Computed values

Q: What does LAK on r2SCAN geometries give for a Ga atom (bonded to 4 O at 1.83 to 1.88 Å) (the lower in coupling of 2 such) in a-In-Ga-O (cation ratio In:Ga = 1:2) (melt-quench model no. 5, without defects) (remark: such values missed their lab check; a learned potential made the glass)?
A: The gallium-71 quadrupolar coupling C_Q is -16.1 MHz.

Task: estimate the LAK on r2SCAN geometries result for a Ga atom (bonded to 4 O at 1.81 to 1.85 Å) (the 3rd highest in coupling of 3 such) in a-Ga-Zn-O (cation ratio Ga:Zn = 5:1) (melt-quench model no. 6, without defects) (remark: such values missed their lab check; a learned potential made the glass).
Answer: gallium-71 quadrupolar coupling C_Q -13.9 MHz

Q: What does LAK on r2SCAN geometries give for a Ga atom (bonded to 5 O at 1.88 to 2.01 Å) in a-In-Ga-O (cation ratio In:Ga = 1:5) (melt-quench model no. 5, without defects) (remark: such values missed their lab check; a learned potential made the glass)?
A: The gallium-71 quadrupolar coupling C_Q is 12.8 MHz.

Q: What does r²SCAN give for a Ga atom (bonded to 4 O; 3.58 Å from the defect) at an O vacancy holding two H (charge +2; as one H on metal and a hydroxyl; the missing O was bonded to 2 Ga and 1 Zn; nearest metals Zn at 1.7 Å, Ga at 1.8 Å, Ga at 3.1 Å, Ga at 3.3 Å and Ga at 3.3 Å) in a-Ga-Zn-O (cation ratio Ga:Zn = 2:1) (remark: such values missed their lab check; a learned potential made the glass; includes a lasting rearrangement of the glass)?
A: The gallium-71 quadrupolar coupling C_Q is -15.1 MHz and the quadrupolar asymmetry is 0.44.